When Si substituting for Al at the Σ3 (111)[1-10] symmetric tilt grain boundary in CsCl-type NiAl (7.04 solute atoms per nm²) is calculated with LAK + Landauer transport (remark: the same calculation in r2SCAN missed its lab check on pure metals' clean boundaries; may not be converged), the solute-induced increase in specific grain boundary resistance is 0.201 fΩ m², the areal resistance is 0.919 fΩ m², the average reflection probability R is 49.8 % and the Landauer conductance per unit area is 0.5414 ×10¹⁵ S/m².
When (cyclopentadienyl)tris(dimethylamido)hafnium adsorbed on a full inhibitor layer of butanal (bound by butanal → C4H7O* + ½ H2; 4.0 per nm²), less one molecule per cell, on bare W(110) (1.48 nm² cell) is calculated with transition-state theory on r2SCAN+rVV10 (remark: not checked against measurements; with estimated vibrations), the Arrhenius E_a for molecular desorption at 250 °C is 0.94 eV, the log10 of the prefactor of molecular desorption in s⁻¹ at 250 °C is 19.1, the log10 of the rate coefficient for molecular desorption in s⁻¹ at 150 °C is 7.9, the log10 of the rate coefficient for molecular desorption in s⁻¹ at 250 °C is 10.1 and the log10 of the rate coefficient for molecular desorption in s⁻¹ at 350 °C is 11.5.
We ran HSE06 on r2SCAN+rVV10 geometries on a free-standing ZrO2 slab (parent phase: monoclinic P21/c, orientation: (001), cation layers: 6) (each surface carrying 1 added H2O per 27 Å²) (remark: not checked against measurements; sensitive to the arrangement of H; the k-mesh can miss a band edge) and found that its mean electron affinity χ of the two faces, referenced to the bulk conduction band minimum is 2.58 eV.
When gaseous Si(SiH3)F3 (name: trifluoro(silyl)silane) is calculated with ωB97M-V//ωB97X-D3(BJ) (remark: not checked against measurements; the ion is at best metastable), the adiabatic EA is -0.02 eV and the E(neutral) − E(anion) at the anion's equilibrium geometry is 1.40 eV.
We ran harmonic transition-state theory on r2SCAN+rVV10//rev-vdW-DF2 on CH3CHC* dissociation to CH2CHC* + H* on the NiSi(111) surface exposing both Ni and Si (remark: the same calculation in rev-vdW-DF2 missed its lab check on barriers) and found that its base-10 logarithm of the forward reaction rate constant in s⁻¹ at 200 °C is 0.5, its base-10 logarithm of the forward reaction rate constant in s⁻¹ at 300 °C is 2.7, its base-10 logarithm of the forward reaction rate constant in s⁻¹ at 400 °C is 4.3 and its log10 of the backward rate constant in site⁻¹ s⁻¹ at 300 °C and unit coverages is 1.1.
When the reaction [CHO2]* + Ru(EtCp)2 → EtCp* + [CHO2]Ru(EtCp) (Ru(EtCp)2 = bis(ethylcyclopentadienyl)ruthenium) at a full inhibitor layer of HCOOH (bound by HCOOH + OH* → CHO2* + H2O; 4.1 per nm²) on amorphous SiO2 with 4.1 OH per nm² (1.45 nm² cell, gas at 10 Pa) is calculated with transition-state theory on rev-vdW-DF2//r2SCAN+rVV10 (remark: not checked against measurements; from a constrained structure, not a true saddle; one patch of a glass that a learned potential made; the slab has a lower form; with estimated vibrations), the E_a(from adsorbed state, 250 °C) in the Arrhenius rate law is 3.31 eV, the base-10 logarithm of the unimolecular rate constant from the adsorbed state in s⁻¹ at 250 °C is -20.8, the base-10 logarithm of the reverse rate coefficient in s⁻¹ at 250 °C is 1.7 and the log10 of the fraction of impinging molecules that react at 250 °C is -33.2.
We ran RPBE//PBE0-D3(BJ) on the gas-phase reaction Al(iPr-amd)I2 → Al(CH3)I2 + CH3CH(CH3)NC(CH3)NCHCH3 (iPr-amd: N,N'-diisopropylacetamidinate) (remark: the same calculation in ωB97M-V missed its lab check on main-group barriers; a bond opens before this saddle, over an unknown barrier) and found that its enthalpy barrier at 298 K for one step is 257.6 kJ mol⁻¹.
When Bi substituting for P at an intrinsic stacking fault (ISF) on (111) in indium phosphide (F-43m) (defect charge of 0) is calculated with r2SCAN (VASP), the relaxation volume far from the fault is 19.2 Å^3.
We ran RPBE//rev-vdW-DF2 on the reaction CH2NH2* → CH2* + NH2* on Ni(111) (remark: not checked against measurements) and found that its ΔE of reaction with adsorbates at infinite separation is 0.05 eV.
When an In atom (neighbours O at 2.12, 2.16, 2.18, 2.19, 2.20 and 2.24 Å; nearest metal In at 3.14 Å; 5.31 Å from the defect) at an O vacancy (charge +1; the missing O was bonded to 1 In and 3 Zn; nearest metals In at 2.2 Å, Zn at 2.2 Å, Zn at 2.3 Å, Zn at 2.5 Å and Zn at 3.7 Å) in amorphous indium gallium zinc oxide with an atomic ratio of In:Ga:Zn = 2:1:2 is calculated with HSE06 on r2SCAN geometries (remark: not checked against measurements; a learned potential made the glass; it may ionize in a larger cell; this method's Ga and In couplings were 30 to 70% too small in two measured radicals; the isotropic part lacks core polarization; this form is never the stable one in HSE06), the ¹¹⁵In isotropic hyperfine coupling constant is 98.0 MHz, the smallest-magnitude principal value of the ¹¹⁵In hyperfine tensor is 98.0 MHz, the principal value of A(¹¹⁵In) with the second-largest magnitude is 98.0 MHz and the principal ¹¹⁵In hyperfine coupling constant of greatest magnitude is 99.0 MHz.
When the (10-12)[1-210] symmetric tilt grain boundary in hcp Ru (extension normal to the interface at 0 K, in-plane cell vectors frozen, 32-site bicrystal, minimum width 2.7 Å, interfaces 13 Å apart, 450 eV kinetic energy cutoff, strain relative to the solute-free bicrystal length, tensile stress positive) is calculated with PBEsol, the normal stress at 0% strain is 0.1 GPa, the normal stress at 3% strain is 14.7 GPa, the normal stress at 6% strain is 25.7 GPa, the normal stress at 9% strain is 33.7 GPa, the normal stress at 12% strain is 38.9 GPa and the normal stress at 15% strain is 40.5 GPa.
When F_O in amorphous In-Ga-Zn-O (In:Ga:Zn = 2:1:1) (site: O, original bond lengths: O–Zn 1.91 and 1.95 Å, O–In 2.18 and 2.28 Å) is calculated with HSE06 (relaxed in HSE06) (remark: a learned potential made the glass; not checked against measurements; one site in one model; includes a lasting rearrangement of the glass), the E_CBM - E(+1/-1) is -1.07 eV.